Calculated properties

- Be2GeO4 (I-42d), temperature: 300, bands: hse06, carriers: electrons, doping: 19: AMSET (r2SCAN's bands fitted to HSE06's, with spin-orbit coupling) electron mobility at room temperature (AMSET) 148 cm2/V·s, AMSET-calculated n-type mobility at room temperature along the axis with the second-highest mobility 143 cm2/V·s, Fröhlich scattering fraction for electrons in the impurity-free crystal at room temperature 96 %, inverse electron lifetime due to polar phonons in the impurity-free crystal at room temperature 24.6 per ps, electron mobility at n = 10¹⁹ cm⁻³ and 300 K (AMSET) 78 cm2/V·s, σ (AMSET, ne = 10¹⁹ cm⁻³, T = 300 K) 124 S/cm
- Bi₂Mg₂Ba (P3̄m1), temperature: 300, bands: hse06, carriers: electrons, doping: 19: AMSET (r2SCAN's bands fitted to HSE06's, with spin-orbit coupling) electron mobility at room temperature (AMSET) 1123 cm2/V·s, AMSET-calculated n-type mobility at room temperature along the axis with the second-highest mobility 1138 cm2/V·s, Fröhlich scattering fraction for electrons in the impurity-free crystal at room temperature 99 %, inverse electron lifetime due to polar phonons in the impurity-free crystal at room temperature 18.3 per ps, electron mobility at n = 10¹⁹ cm⁻³ and 300 K (AMSET) 873 cm2/V·s, σ (AMSET, ne = 10¹⁹ cm⁻³, T = 300 K) 1399 S/cm
- Bi₂S₃ (R3̄m), temperature: 300, bands: hse06, carriers: electrons, doping: 19: AMSET (r2SCAN's bands fitted to HSE06's, with spin-orbit coupling) electron mobility at room temperature (AMSET) 141 cm2/V·s, AMSET-calculated n-type mobility at room temperature along the axis with the second-highest mobility 197 cm2/V·s, Fröhlich scattering fraction for electrons in the impurity-free crystal at room temperature 97 %, inverse electron lifetime due to polar phonons in the impurity-free crystal at room temperature 49.6 per ps, σ (AMSET, ne = 10¹⁹ cm⁻³, T = 300 K) 307 S/cm, Seebeck coefficient calculated with AMSET at room temperature and an electron concentration of 10¹⁹ cm⁻³ -139 μV K⁻¹ [measured: Bi2S3 (Pnma): electron mobility = 200 cm²/(V s) (298 K)]
- Li4AgCl5 (I4/mmm), temperature: 300, carriers: electrons, doping: 19: AMSET in r2SCAN with spin-orbit coupling electron mobility at room temperature (AMSET) 11 cm2/V·s, Seebeck coefficient calculated with AMSET at room temperature and an electron concentration of 10¹⁹ cm⁻³ -230 μV K⁻¹
- InK₂Sb₂ (Pnma), temperature: 300, carriers: electrons, doping: 19: AMSET in r2SCAN electron mobility at room temperature (AMSET) 10 cm2/V·s, Seebeck coefficient calculated with AMSET at room temperature and an electron concentration of 10¹⁹ cm⁻³ -363 μV K⁻¹